compound & space group & functional & bulk modulus [GPa] \\
\hline
Fe5CoPd2Ni2 & No. 123 & DFT (PBEsol) & 205 \\